DFT results

MgZnSnSe4 in I-4, tetragonal | r2SCAN+rVV10 | volume 26.4 Å³/atom
Sc5Ni2Pt in I4/mcm, tetragonal | DFT-r2SCAN | volume 18.7 Å³/atom
Ca2La2Zn3 in R-3m | DFT-r2SCAN | Ca-site Vzz -2.01 ×10²¹ V/m² | EFG asymmetry parameter η at the Ca site 0.00 | absolute value of the nuclear quadrupole coupling constant of calcium 1.98 MHz | highest-frequency Ca NQR line 0.424 MHz | La-site Vzz 5.61 ×10²¹ V/m² | EFG asymmetry parameter η at the La site 0.00
SrAuZn2Ga in Imm2 | DFT-r2SCAN | interband ε2 at 3 eV 5.9 | interband ε2 at 5 eV 6.2
K3AgMg2Cl9 in C2/m, monoclinic | DFT-HSE06 | calculated bandgap 0.96 eV
La3Ru2In3 in C2/m, monoclinic | DFT-r2SCAN | free-carrier plasma frequency 2.87 eV | root-mean-square Fermi velocity 4.11 ×10⁵ m/s | figure of merit ρ0λ 25.9 ×10⁻¹⁶ Ω m² | ħω_p,min 2.25 eV | largest principal value of ωp 3.15 eV | resistivity scaling figure of merit ρλ for the best axis 21.6 ×10⁻¹⁶ Ω m²
Sr2MnHfS5 in Cmc21 | DFT-r2SCAN | absolute value of the nuclear quadrupole coupling constant of hafnium 1358 MHz | highest-frequency Hf NQR line 283 MHz
CrMn2InN in P4/mmm, tetragonal | DFT-r2SCAN | electron occupation of the 3d subshell per chromium atom 4.9 | occupied Cr 3d band centre relative to EF -2.30 eV | electron occupation of the 3d subshell per manganese atom 5.6 | occupied Mn 3d band centre relative to EF -3.16 eV | electron occupation of the 5s subshell per indium atom 1.3 | occupied In 5s band centre relative to EF -6.98 eV
KLiWO4·H2O in Pbca, orthorhombic | DFT-r2SCAN | energy offset between the first and second valence bands 0.00 eV
C6H5F3N2OS in Pnma, orthorhombic | r2SCAN+rVV10 | Bader volume averaged over C sites 7.3 Å³ | Bader volume averaged over H sites 5.2 Å³ | Bader volume averaged over O sites 16.9 Å³ | Bader volume averaged over N sites 11.8 Å³ | Bader volume averaged over S sites 30.6 Å³ | Bader volume averaged over F sites 15.3 Å³
Sc3RuRh2Si3 in Amm2, orthorhombic | DFT-r2SCAN | elastic tensor component C11 220 GPa | elastic tensor component C12 118 GPa | elastic tensor component C13 121 GPa | elastic tensor component C22 294 GPa | elastic tensor component C23 100 GPa | elastic tensor component C33 294 GPa
Pd6CuAg in P4/mmm, tetragonal | DFT-r2SCAN | mean net atomic charge of Pd from Bader analysis -0.08 e | mean net atomic charge of Cu from Bader analysis 0.32 e | mean net atomic charge of Ag from Bader analysis 0.16 e